## NbNi7As2 (I4/mmm)
r²SCAN results
4p orbital population per As atom (occupied states): 3.9
centroid of the occupied As 4p PDOS (EF = 0): -5.29 eV

## Sr(IO3)2·H2O (#15)
r2SCAN shifted to the HSE06 gap results
direct-transition absorption onset at α = 1 × 10⁴ cm⁻¹: 5.23 eV
calculated absorption edge offset above Eg: 0.17 eV
direct-transition absorption onset at α = 10 × 10⁴ cm⁻¹: 5.29 eV
absorption coefficient at 589 nm from direct transitions: 0.00 per μm
theoretical maximum power conversion efficiency of a 0.5 μm thick solar cell from direct absorption: 0.0 %

## ordered BaGa0.5Al1.5 (#25)
r²SCAN results
5d-projected local density of states at the Fermi level per eV per barium atom: 0.38
4s-projected local density of states at the Fermi level per eV per gallium atom: 0.005
4p-projected local density of states at the Fermi level per eV per gallium atom: 0.52
3p-projected local density of states at the Fermi level per eV per aluminum atom: 0.38

## TmNiGe (#62)
r²SCAN results
volume: 16.9 Å3/atom

## BaMnO2 (Pnma)
r2SCAN+U results
net spin moment: 0.00 Bohr magnetons per atom

## NaTlFe2I8 (#12)
r2SCAN+U+rVV10 results
DOS effective mass md* of the conduction band: 14 m_0
conduction-band effective DOS at 300 K: 1.3e+21 per cm³
E(next same-spin CB) − E(lowest CB): 0.00 eV
effective mass of holes: 3.8 m_0
hole density-of-states effective mass: 4.6 m_0
effective valence band density of states (300 K): 2.5e+20 per cm³

## Mg6Ag5In (#71)
r²SCAN results
ε1 at 633 nm: -26
imaginary part of the relative permittivity at 633 nm: 24

## CaPd2F11 (#140)
HSE06 results
calculated E_gap: 0.13 eV

## AgSc6S4 (#63)
r²SCAN results
ε2^inter(3 eV): 5.5
ε2^inter(5 eV): 4.9

## Co2Ni8Zn (#12)
r²SCAN results
Vzz(Co): 1.67 ×10²¹ V/m²
asymmetry parameter η of the Co EFG tensor: 0.86
modulus of the cobalt nuclear quadrupole coupling e²Qq/h: 17.0 MHz
highest-frequency Co NQR line: 3.35 MHz
Vzz(Zn): -0.13 ×10²¹ V/m²
asymmetry parameter η of the Zn EFG tensor: 0.56

## Fe2TiO4 (#15)
r2SCAN+U results
shear modulus G: 49.3 GPa
modulus of elasticity: 134 GPa
Poisson's ratio: 0.36
density ρ: 4.74 g/cm³
bulk modulus: 162 GPa
universal anisotropy index A^U: 2.2
measured: Fe2TiO4 (spinel, Fd-3m): bulk modulus = 121 GPa; Fe2TiO4 (ulvöspinel, Fd-3m): density = 4.78 g/cm³ (specific gravity of mineral)

## La4N2S3 (#58)
r²SCAN results
11 component of the elastic stiffness tensor in Voigt notation: 43.6 GPa
12 component of the elastic stiffness tensor in Voigt notation: 51.7 GPa
13 component of the elastic stiffness tensor in Voigt notation: 44.7 GPa
22 component of the elastic stiffness tensor in Voigt notation: 143 GPa
23 component of the elastic stiffness tensor in Voigt notation: 64.4 GPa
33 component of the elastic stiffness tensor in Voigt notation: 147 GPa

## CaLa2YTe4 (#10)
r2SCAN+rVV10 results
reflectivity at 450 nm: 17 %
reflectivity at 550 nm: 11 %
reflectivity at 633 nm: 21 %
reflectivity at 650 nm: 23 %

## Ir3Ga (#139)
r²SCAN results
reflectivity at 450 nm: 59 %
reflectivity at 550 nm: 63 %
reflectivity at 633 nm: 62 %
reflectivity at 650 nm: 62 %

## Ca3Zn2Ga3 (#63)
r²SCAN results
reflectance dip wavelength: 400 nm
R_min at the reflectivity dip: 46 %

## LiZnPdF6 (#102)
r²SCAN results
DOS effective mass md* of the conduction band: 1.9 m_0
conduction-band effective DOS at 300 K: 6.5e+19 per cm³
E(next same-spin CB) − E(lowest CB): 0.00 eV
energy offset to the CBM of the other spin channel: 0.57 eV
effective mass of holes: 46 m_0
hole density-of-states effective mass: 26 m_0